hexagonal Sc4InAl in P-6m2, no. 187 by SOGGA11 → density of states N(E) averaged over approximately E_F ± 0.2 eV 1.414 states/eV per atom
cubic Pt7Cu in Fm-3m, no. 225 by LDA (remark: doubtful) → density of states N(E) averaged over approximately E_F ± 0.2 eV 1.297 states/eV per atom
orthorhombic TaPd2 in Cmcm, no. 63, (001)-plane biaxial strain: +0.8% by r2SCAN-L → density of states N(E) averaged over approximately E_F ± 0.2 eV 0.544 states/eV per atom
tetragonal SrSnC in P4/nmm, no. 129, in the SrSnN lattice by HSE06 → density of states N(E) averaged over approximately E_F ± 0.2 eV 0.228 states/eV per atom
trigonal BaY2Se3 in P-3m1, no. 164 by r2SCAN → density of states N(E) averaged over approximately E_F ± 0.2 eV 0.417 states/eV per atom, shear modulus (VRH average) 34.33 GPa, VRH Young's modulus 87.62 GPa, elastic stiffness coefficient c11 106.0 GPa, elastic stiffness coefficient c12 33.63 GPa, elastic stiffness coefficient c13 52.19 GPa
Au2As in Fm-3m by r2SCAN → density of states N(E) averaged over approximately E_F ± 0.2 eV 0.308 states/eV per atom, Fermi velocity averaged over the Fermi surface 8.064 10⁵ m/s, directionally averaged bare plasma frequency 5.209 eV, bulk resistivity × MFP, directional mean 15.56 10⁻¹⁶ Ω m²
hexagonal La2PtZnSi2 in P-6m2, no. 187 by AM05 → density of states N(E) averaged over approximately E_F ± 0.2 eV 0.791 states/eV per atom
tetragonal SrMgAg5 in I-4m2, no. 119, uniaxial [001] strain of -0.75% by HSE06 → density of states N(E) averaged over approximately E_F ± 0.2 eV 0.355 states/eV per atom, E(ε) − E(0) 0.288 meV per atom, uniaxial tensile stress (negative in compression) -0.640 GPa
orthorhombic CaMgAl in Imma, no. 74 by PBEsol → density of states N(E) averaged over approximately E_F ± 0.2 eV 0.593 states/eV per atom, shear modulus (VRH average) 30.22 GPa, VRH Young's modulus 73.37 GPa, directionally averaged bare plasma frequency 5.219 eV, bulk resistivity × MFP, directional mean 12.58 10⁻¹⁶ Ω m², Poisson's ratio (Voigt–Reuss–Hill average) 0.214
rhombohedral Ni3C by rev-vdW-DF2 → density of states N(E) averaged over approximately E_F ± 0.2 eV 0.657 states/eV per atom
CoGe2 in Pnnm by r2SCAN → density of states N(E) averaged over approximately E_F ± 0.2 eV 0.420 states/eV per atom
orthorhombic Ti2C in Pnnm, no. 58, in the Sc2C lattice by MS-B86bl → density of states N(E) averaged over approximately E_F ± 0.2 eV 0.890 states/eV per atom